Computed values

[DFT (r2SCAN)] glassy InGaZnO4, H atom (nearest O at 0.974 and 2.12 Å; its O has Zn at 2.06 Å (which has 4 O), Zn at 2.08 Å (5 O), In at 2.23 Å (7 O)) at an O vacancy holding two H (charge +1; as one H on metal and a hydroxyl; the missing O was bonded to 1 In and 2 Ga; nearest metals Ga at 2.0 Å, Ga at 2.2 Å, In at 2.3 Å, Zn at 2.9 Å and Zn at 3.0 Å) (remark: a learned potential made the glass; it may ionize in a larger cell; this form is never the stable one in HSE06): s contribution to the local spin moment in the PAW sphere = -0.002 electrons